Simulation summary

Calculations on a Zn atom (bonded to 4 O at 1.89 to 2.06 Å) in InGaZnO4 in a low-density amorphous state at 5.53 g/cm³ (pristine, quenched model 1) with r2SCAN with semicore states (remark: such values missed their lab check; a learned potential made the glass) yield a ⁶⁷Zn C_Q of -23.6 MHz.

Calculations on a Zn atom (bonded to 5 O; to 4 O without the defect; 2.87 Å from the defect) at an O vacancy holding one H (charge -1; as H on metal; the missing O was bonded to 1 Ga and 2 Zn; nearest metals In at 1.6 Å, In at 1.8 Å, Zn at 1.9 Å, Zn at 3.5 Å and In at 3.6 Å) in amorphous InGaZnO_x (In/Ga/Zn molar ratio 5/1/3) with DFT-r2SCAN (remark: such values missed their lab check; a learned potential made the glass; it may ionize in a larger cell; metals trap two of the electrons, and in HSE06 such forms are almost never as stable as charge +1) yield a ⁶⁷Zn C_Q of 17.3 MHz and a ηQ of 0.55.

With LAK on r2SCAN geometries, we obtain for a Zn atom (bonded to 4 O at 1.91 to 2.08 Å) in amorphous InGaZnO_x (In/Ga/Zn molar ratio 1/1/2) (pristine, quenched model 3) (remark: such values missed their lab check; a learned potential made the glass; the sign means little, as η is near 1) a ⁶⁷Zn C_Q of 18.4 MHz.

Calculations on a Zn atom (bonded to 4 O; 3.70 Å from the defect) at an O vacancy (charge 0; the missing O was bonded to 2 In and 1 Zn; nearest metals Zn at 1.6 Å, In at 1.9 Å, In at 2.3 Å, Zn at 2.7 Å and Zn at 3.1 Å) in amorphous In-Zn mixed oxide with a molar In-to-Zn ratio of 1:3 with DFT-r2SCAN (remark: such values missed their lab check; a learned potential made the glass; it may ionize in a larger cell; the sign means little, as η is near 1) yield a ⁶⁷Zn C_Q of -14.0 MHz and a ηQ of 0.99.

Calculations on a Zn atom (bonded to 4 O at 1.90 to 2.08 Å) in amorphous Ga-Zn mixed oxide with a molar Ga-to-Zn ratio of 1:5 (pristine, quenched model 2) with DFT-r2SCAN (remark: such values missed their lab check; a learned potential made the glass) yield a ⁶⁷Zn C_Q of 27.0 MHz and a ηQ of 0.41.

With HSE06 on r2SCAN geometries, we obtain for a Zn atom (bonded to 4 O; to 5 O without the defect; 3.54 Å from the defect) at an O vacancy holding one H (charge -1; as H on metal; the missing O was bonded to 2 In, 1 Ga and 1 Zn; nearest metals Zn at 1.9 Å, In at 2.0 Å, In at 2.5 Å, Ga at 2.6 Å and Zn at 3.2 Å) in amorphous InGaZnO_x (In/Ga/Zn molar ratio 2/1/2) (remark: such values missed their lab check; a learned potential made the glass; metals trap two of the electrons, and in HSE06 such forms are almost never as stable as charge +1) a ⁶⁷Zn C_Q of 26.6 MHz.

With LAK on r2SCAN geometries, we obtain for a Zn atom (bonded to 4 O; to 5 O without the defect; 2.61 Å from the defect) at an O vacancy holding one H (charge +1; as H on metal; the missing O was bonded to 1 In, 1 Ga and 1 Zn; nearest metals Ga at 1.8 Å, In at 2.3 Å, Zn at 2.6 Å, Ga at 3.3 Å and Zn at 3.5 Å) in amorphous InGaZnO_x (In/Ga/Zn molar ratio 2/1/1) (remark: such values missed their lab check; a learned potential made the glass) a ⁶⁷Zn C_Q of 31.3 MHz.

Calculations on a Zn atom (bonded to 4 O; 3.55 Å from the defect) at an O vacancy (charge 0; the missing O was bonded to 2 Ga and 1 Zn; nearest metals Ga at 1.5 Å, Ga at 1.6 Å, Zn at 2.0 Å, Zn at 2.7 Å and Zn at 3.6 Å) in amorphous Ga-Zn oxide (Ga:Zn = 1:2) with LAK on r2SCAN geometries (remark: such values missed their lab check; a learned potential made the glass) yield a ⁶⁷Zn C_Q of -21.1 MHz.

Calculations on a Zn atom (bonded to 4 O; 3.93 Å from the defect) at interstitial H (charge -1; as a hydroxyl; nearest metals Zn at 2.5 Å, In at 2.6 Å, In at 2.7 Å, Zn at 2.8 Å and In at 2.8 Å) in amorphous In-Zn mixed oxide with a molar In-to-Zn ratio of 1:1 with HSE06 on r2SCAN geometries (remark: such values missed their lab check; a learned potential made the glass; it may ionize in a larger cell; metals trap two of the electrons, and in HSE06 such forms are almost never as stable as charge +1; includes a lasting rearrangement of the glass) yield a ⁶⁷Zn C_Q of 24.0 MHz.

With HSE06 on r2SCAN geometries, we obtain for a Zn atom (neighbours O at 1.91, 1.95 and 2.00 Å; H at 1.70 Å; nearest metal Ga at 2.85 Å; 1.7 Å from the defect) at an O vacancy holding one H (charge +1; as H on metal; the missing O was bonded to 1 Ga and 3 Zn; nearest metals Zn at 1.7 Å, Zn at 1.9 Å, Zn at 2.1 Å, Ga at 2.7 Å and In at 3.5 Å) in amorphous InGaZnO_x (In/Ga/Zn molar ratio 1/2/1) (remark: such values missed their lab check; a learned potential made the glass) a ⁶⁷Zn C_Q of 19.5 MHz and a ηQ of 0.87.

With HSE06 on r2SCAN geometries, we obtain for a Zn atom (bonded to 4 O; 3.51 Å from the defect) at an O vacancy (charge +2; the missing O was bonded to 1 In, 1 Ga and 2 Zn; nearest metals Zn at 1.8 Å, In at 2.1 Å, Zn at 2.5 Å, Ga at 2.7 Å and Zn at 3.1 Å) in amorphous InGaZnO_x (In/Ga/Zn molar ratio 2/1/3) (remark: such values missed their lab check; a learned potential made the glass; includes a lasting rearrangement of the glass) a ⁶⁷Zn C_Q of 31.6 MHz.

Calculations on a Zn atom (with a share of the trapped electrons; neighbours O at 2.00, 2.24 and 2.26 Å; H at 1.67 Å; nearest metal Zn at 2.46 Å; 1.67 Å from the defect) at an O vacancy holding one H (charge -1; as H on metal; the missing O was bonded to 1 In and 3 Zn; nearest metals Zn at 1.6 Å, Zn at 1.8 Å, In at 2.0 Å, Zn at 2.2 Å and Zn at 3.1 Å) in amorphous InGaZnO_x (In/Ga/Zn molar ratio 5/1/6) with HSE06 on r2SCAN geometries (remark: such values missed their lab check; a learned potential made the glass; it may ionize in a larger cell; metals trap two of the electrons, and in HSE06 such forms are almost never as stable as charge +1) yield a ⁶⁷Zn C_Q of 10.4 MHz and a ηQ of 0.61.

Calculations on a Zn atom (bonded to 5 O at 1.92 to 2.47 Å) in amorphous InGaZnO_x (In/Ga/Zn molar ratio 1/3/6) (pristine, quenched model 4) with r2SCAN with semicore states (remark: such values missed their lab check; a learned potential made the glass) yield a ⁶⁷Zn C_Q of -19.6 MHz.

Calculations on a Zn atom (bonded to 4 O at 1.91 to 2.13 Å) in amorphous In-Zn mixed oxide with a molar In-to-Zn ratio of 1:5 (pristine, quenched model 1) with HSE06 on r2SCAN geometries (remark: such values missed their lab check; a learned potential made the glass) yield a ⁶⁷Zn C_Q of 28.3 MHz.

With DFT-r2SCAN, we obtain for a Zn atom (bonded to 5 O at 1.99 to 2.22 Å) in amorphous InGaZnO_x (In/Ga/Zn molar ratio 2/3/1) (pristine, quenched model 2) (remark: such values missed their lab check; a learned potential made the glass) a ⁶⁷Zn C_Q of 27.2 MHz and a ηQ of 0.43.

Calculations on a Zn atom (bonded to 4 O; 3.59 Å from the defect) at interstitial H (charge -1; as H on metal; nearest metals Zn at 1.7 Å, Zn at 1.8 Å, Zn at 2.4 Å, Zn at 2.6 Å and Zn at 2.6 Å) in amorphous InGaZnO_x (In/Ga/Zn molar ratio 1/1/4) with LAK on r2SCAN geometries (remark: such values missed their lab check; a learned potential made the glass; usually not the lowest form at this charge) yield a ⁶⁷Zn C_Q of 17.1 MHz.

Calculations on a Zn atom (bonded to 4 O; 3.87 Å from the defect) at an O vacancy (charge 0; the missing O was bonded to 2 In and 2 Zn; nearest metals In at 1.7 Å, Zn at 2.2 Å, In at 2.4 Å, Zn at 2.6 Å and Zn at 3.3 Å) in amorphous In-Zn oxide (In:Zn = 2:1) with LAK on r2SCAN geometries (remark: such values missed their lab check; a learned potential made the glass) yield a ⁶⁷Zn C_Q of 22.4 MHz.

With r2SCAN with semicore states, we obtain for a Zn atom (bonded to 4 O at 1.92 to 2.16 Å) in amorphous Ga-Zn mixed oxide with a molar Ga-to-Zn ratio of 1:1 (pristine, quenched model 1) (remark: such values missed their lab check; a learned potential made the glass) a ⁶⁷Zn C_Q of 26.4 MHz.